When SiSn [R-3m] is calculated with DFT (PBEsol), the near-Fermi-level density of states (DOS, window half-width ≈ 0.2 eV) is 0.263 states/eV per atom and the average Fermi velocity is 4.712 10⁵ m/s.
We ran HSE06 hybrid DFT on In3SbTe2 (IST) [P-3m1, No. 164] and found that its near-Fermi-level density of states (DOS, window half-width ≈ 0.2 eV) is 0.253 states/eV per atom.
We ran r²SCAN+rVV10 on CaCo2SiGa [I4mm, No. 107] (same cell size and shape as CaCo2SiSb) and found that its near-Fermi-level density of states (DOS, window half-width ≈ 0.2 eV) is 0.539 states/eV per atom.
When Fe2CoIr6 [P-31m, No. 162] ((0001) biaxial strain, ε = +4.5%) is calculated with PBEsol+SOC, the near-Fermi-level density of states (DOS, window half-width ≈ 0.2 eV) is 1.081 states/eV per atom, the max. atomic spin moment ms is 2.636 Bohr magnetons and the highest atom-resolved orbital moment mL in absolute value is 0.116 Bohr magnetons.